DFT-r2SCAN run on triclinic RuP (ruthenium phosphide) (P-1, #2), (11-1) facet finished: vacuum work function = 5.2 eV
DFT-r2SCAN run on tetragonal Y5RhAu9 intermetallic (I4mm, #107) finished: r2SCAN resistivity of a square wire of width 8 nm at 300 K = 38.0 micro-ohm cm
DFT-r2SCAN run on hexagonal V2ZnC (vanadium zinc carbide) (P63/mmc, #194) finished: cell volume per atom = 12 Å^3/atom
Boltzmann equation in r2SCAN run on monoclinic K2NaTlZn6O8 (P21, #4) finished: r2SCAN coherence fraction κ_C/(κ_P + κ_C) at 300 K = 45 %, highest-to-lowest directional ratio of lattice thermal conductivity κ_l at 300 K obtained by solving the BTE with r2SCAN force constants = 1.67, κ_lat along the lowest-conductivity axis (T = 300 K, BTE, r²SCAN) = 0.82 W/m-K, mean phonon Γ/ω (r2SCAN, 300 K) = 4.4 %, r2SCAN BTE lattice thermal conductivity at 300 K, averaged over x, y and z = 1.07 W/m-K
DFT-HSE06 run on monoclinic PdPtP4 (palladium platinum phosphide) (P21/c, #14) finished: computed minimum direct band gap = 1.34 eV
r2SCAN+rVV10 run on Pb3BiTe2 (I4/mmm) finished: formation energy = -0.3 eV atom⁻¹
r2SCAN's bands fitted to HSE06's (with spin-orbit coupling) run on AuSbTe (C2/c), temperature: 600, bands: hse06, doping: 19 finished: bandgap of the input band structure (HSE06 with spin-orbit coupling, negative if the bands overlap) = 0.41 eV
r2SCAN+rVV10 run on Mg2Pd2GeTe (P-4m2) finished: smallest eigenvalue of the plasma frequency tensor = 4.22 eV, ratio of the second-largest to the largest principal plasma energy = 1, planar-surface α_s = 46 %, light transmittance τ_v of a layer of thickness 10 nm under daylight illumination = 68 %, plasmonic figure of merit −ε′/ε″ at 633 nm = 0.70, reflectivity at 633 nm = 52 %